First-principles data

Within r²SCAN-L, NiRh₄ (space group I4/m) is found to have a density of states within about 0.2 eV of the Fermi level of 1.536 states/eV per atom.